Calculated properties

gas-phase ligand exchange Ir(acac)(cod) + Al(CH3)3 → Ir(CH3)(cod) + Al(acac)(CH3)2, acac: acetylacetonate, cod: 1,5-cyclooctadiene / ωB97X-D3(BJ) / length of the new aluminum–oxygen bond in the second reaction product: 1.85 Å / MBO(Al–O) for the new bond in the second product: 1.34 / Hirshfeld (stockholder) charge on the second product's Al atom: 0.50 e
product complex of the gas-phase ligand exchange Ir(acac)(cod) + AlI3 → Ir(cod)I + Al(acac)I2, singlet; acac: acetylacetonate, cod: 1,5-cyclooctadiene / ωB97X-D3(BJ) / separation of the aluminum and oxygen atoms between which the reaction forms a bond: 1.81 Å / Mayer bond order of the Al–O bond formed in the reaction: 1.60
gas-phase reaction Al(CH3CH(CH3)O)(CH3)2 + Si(O)(OSiH3)2 → Al(OSi(OSiH3)2(OCH(CH3)2))(CH3)2, second reactant: a molecular model of a silanone, which is an Si=O; surface modeled: silica / ωB97X-D3(BJ) (remark: the new group bends back onto the metal, which a surface may not allow; the bond is only partly broken in the product) / aluminum–oxygen distance across the broken bond in the product: 1.99 Å / MBO(Al···O) for the cleaved bond in the product: 0.40 / product Mayer bond order for the newly created Al–O bond: 0.82 / product Mayer bond order for the newly created Si–O bond: 0.86
transition state of the gas-phase ligand exchange Ir(hfac)(CO)2 + AlCl3 → IrCl(CO)2 + Al(hfac)Cl2, singlet path, step 1 of 2; hfac: hexafluoroacetylacetonate / ωB97X-D3(BJ) / separation of the aluminum and oxygen atoms between which the reaction forms a bond: 1.85 Å / Mayer bond order of the Al–O bond formed in the reaction: 0.59